Simulation summary

B$_7$NP$_6$ (space group R3) | PBEsol | mean electron effective mass 0.32 m_e
NaAsS$_2$ (space group Pm) | PBEsol | mean electron effective mass 0.25 m_e
LiLu$_2$O$_3$H (space group Immm) | PBEsol+SOC | mean electron effective mass 0.40 m_e
K$_3$Au$_2$Br (space group P4/mmm) | PBEsol (remark: doubtful: the gap is so narrow that the bands may be inverted) | mean electron effective mass 0.29 m_e
ScSb$_2$O$_4$Cl (space group P4/mmm) | SCAN+rVV10 | mean electron effective mass 0.27 m_e
ordered In$_{0.25}$Ga$_{0.75}$Te$_{0.75}$S$_{0.25}$ (space group P3m1) | SCAN+rVV10 | mean electron effective mass 0.29 m_e
Ba$_3$NF$_3$ (space group P2$_1$/m) | MS1 | mean electron effective mass 0.71 m_e
LiHfIrGe (space group F-43m) | PBEsol | mean electron effective mass 0.40 m_e
Ba2Lu2O5 (space group P4/mmm) | r2SCAN | mean electron effective mass 0.68 m_e
Sr$_2$Ca$_2$Zn$_2$Bi$_3$As (space group Cm) | HISS | mean electron effective mass 0.09 m_e
Al$_2$Ge$_2$O$_7$ (space group C2/m) | r2SCAN | mean electron effective mass 0.36 m_e
Ag3SbSe3 (space group R3c) | mTASK | mean electron effective mass 0.43 m_e
ordered Hg$_{0.25}$Mg$_{0.75}$S$_{0.75}$Se$_{0.25}$ (space group R3m) | PBEsol | mean electron effective mass 0.16 m_e
Li$_2$BiAsO$_6$ (space group C2) | sX-LDA | mean electron effective mass 0.49 m_e
ScInAl2N4 (space group P-4m2) | BLYP | mean electron effective mass 0.28 m_e
AlGaTe$_5$ (space group I-4) | r²SCAN+D4 | mean electron effective mass 0.43 m_e
Ga$_2$AlAsS$_3$ (space group Cm) | PBEsol | mean electron effective mass 0.17 m_e
ordered CuGa$_{0.5}$Al$_{0.5}$O$_2$ (space group P-6m2) | TASK | mean electron effective mass 0.74 m_e
Ca$_2$CdH$_6$ (space group Fm-3m) | r2SCAN | mean electron effective mass 0.55 m_e
Al$_3$B$_2$P$_3$As$_2$ (space group R3m) | r2SCAN (remark: doubtful) | mean electron effective mass 0.27 m_e
LiZrNO (space group P-6m2) | PBEsol | mean electron effective mass 0.52 m_e
MoCdInF$_6$ (space group P312) | r²SCAN+rVV10 (remark: doubtful: it relaxed to a cell whose proportions differ from the given one's by over 8%) | mean electron effective mass 0.66 m_e
LiCNS (space group R3m) | rev-vdW-DF2 | mean electron effective mass 1.26 m_e
Ba$_6$ZrSe$_8$ (space group Fm-3m) | r2SCAN | mean electron effective mass 0.66 m_e